Computed values

We ran AM05 on tetragonal lithium zinc orthophosphate (I4̄, #82) and found that its formation energy is -2.09 eV/atom. When tetragonal ordered Mg₀.₄Zn₀.₆Te (I4̄m2, #119) is calculated with r2SCAN, the formation energy is -0.75 eV/atom. We ran rVV10 on monoclinic ordered InSe₀.₇₅S₀.₂₅ (Pm, #6) and found that its formation energy is -0.51 eV/atom. We ran r²SCAN+D3(BJ)-ATM on monoclinic Fr₂Li₃IBr₄ (Cm, #8) and found that its formation energy is -1.92 eV/atom. We ran WC on monoclinic ordered LiSn₀.₅Ge₀.₅SeS (Cm, #8) (remark: doubtful: it includes the strain energy of another functional's geometry) and found that its formation energy is -0.74 eV/atom. When orthorhombic scandium gallium nitride (Sc₂GaN₃) (Pmmn, #59) is calculated with r2SCAN, the formation energy is -1.52 eV/atom. When cubic titanium palladium nickel silicide (TiPdNiSi) (F4̄3m, #216) is calculated with r²SCAN+rVV10, the formation energy is -0.57 eV/atom. When orthorhombic zinc cadmium indium sulfide (Zn₂Cd₃In₂S₈) (F222, #22) is calculated with PBEsol+D3 (remark: doubtful: it includes the strain energy of another functional's geometry), the formation energy is -0.70 eV/atom.